We ran PBEsol on the vanadium iron carbide VFeC (P3m1) (uniaxial [0001] strain of +0.8%) (remark: doubtful) and found that its spin polarisation near the Fermi level is 14.62 %.